Simulation summary

crystal & system & theory & remark & E_rel with respect to O_ads [eV] \\
\hline
interstitial O in the subsurface of Si-terminated Mo3Si(110) & the most weakly bound atom of an adsorbed layer of 4.4 O atoms/nm² (3 per cell), with the others left on the surface, most stable site 2.15 to 4.3 Å deep & BEEF-vdW on rescaled rev-vdW-DF2 geometries & the same calculation in rev-vdW-DF2 missed its lab check on pure metals & 3.40 \\
interstitial O in the subsurface of Si-terminated CoSi2(111) & the most weakly bound atom of an adsorbed layer of 10.1 O atoms/nm² (5 per cell), with the others left on the surface, most stable site 2.58 to 5.16 Å deep & rev-vdW-DF2 & this method missed its lab check on pure metals; the thin clean slab is slightly more stable with its upper planes slid; the layer reconstructs the surface, and other reconstructions may be lower; metastable, as a structure with a displaced host atom lies lower; reference state: metastable, as a structure with a displaced host atom lies lower & 1.36 \\
subsurface interstitial O in stepped Ir(211) & the most weakly bound atom of an adsorbed layer of 9.6 O atoms/nm² (7 per cell), with the others left on the surface, most stable site up to 2.15 Å deep & BEEF-vdW on rescaled rev-vdW-DF2 geometries & the same calculation in rev-vdW-DF2 missed its lab check on pure metals; metastable, as a structure with another adatom moved lies lower & 1.71 \\
interstitial O in the subsurface of Si-terminated NbSi2(10-12) & the most weakly bound atom of an adsorbed layer of 4.9 O atoms/nm² (5 per cell), with the others left on the surface, most stable site up to 2.15 Å deep & r²SCAN+rVV10 on rescaled rev-vdW-DF2 geometries & the same calculation in rev-vdW-DF2 missed its lab check on pure metals & 1.65 \\
interstitial oxygen impurity just beneath the (111) face of rhodium & the most weakly bound atom of an adsorbed layer of 5.3 O atoms/nm² (3 per cell), with the others left on the surface, most stable site up to 2.15 Å deep & rev-vdW-DF2 & this method missed its lab check on pure metals & 2.19 \\
subsurface interstitial O under the Co/Si-terminated CoSi(100) surface & 1.3 O atoms/nm², most stable site 2.15 to 4.3 Å deep & BEEF-vdW on rescaled rev-vdW-DF2 geometries & the same calculation in rev-vdW-DF2 missed its lab check on pure metals & 3.56 \\
interstitial O in the subsurface of Al/Sc-terminated Al3Sc(111) & the most weakly bound atom of an adsorbed layer of 10.3 O atoms/nm² (9 per cell), with the others left on the surface, most stable site 2.15 to 4.3 Å deep & RPBE on rescaled rev-vdW-DF2 geometries & the same calculation in rev-vdW-DF2 missed its lab check on pure metals; the layer reconstructs the surface, and other reconstructions may be lower & 1.13 \\